Calculated properties

Task: estimate the GGA-PBEsol result for Zr6CN3 [R3, No. 146].
Answer: density of states within about 0.2 eV of the Fermi level 0.617 states/eV per atom

Q: What does GGA-PBEsol give for SiC [P63/mmc, No. 194]?
A: The density of states within about 0.2 eV of the Fermi level is 0.116 states/eV per atom and the energy relative to the P63mc structure is 712.3 meV/atom.

Q: What does GGA-PBEsol give for LiCd [P-6m2, No. 187]?
A: The density of states within about 0.2 eV of the Fermi level is 0.415 states/eV per atom and the mean Fermi velocity is 9.517 10⁵ m/s.

Task: estimate the AM05+SOC result for PbGe7 [P3m1] (+2% uniaxial strain along [0001]).
Answer: density of states within about 0.2 eV of the Fermi level 0.159 states/eV per atom

Task: estimate the DFT-LDA result for MoPtSe4 [P-6m2, No. 187].
Answer: density of states within about 0.2 eV of the Fermi level 0.530 states/eV per atom

Task: estimate the GGA-PBEsol result for NiCuAl4 [Cmmm, No. 65].
Answer: density of states within about 0.2 eV of the Fermi level 0.346 states/eV per atom

Q: What does DFT-LDA give for LiPbAlBi2 [Pmmm, No. 47] (+3.6% biaxial strain in the (001) plane) (remark: doubtful: the k-mesh, or the interpolation on it, may be too coarse)?
A: The density of states within about 0.2 eV of the Fermi level is 0.577 states/eV per atom.

Q: What does PW91 give for simple cubic Si (+1% biaxial strain in the (111) plane)?
A: The density of states within about 0.2 eV of the Fermi level is 0.438 states/eV per atom and the mean Fermi velocity is 12.85 10⁵ m/s.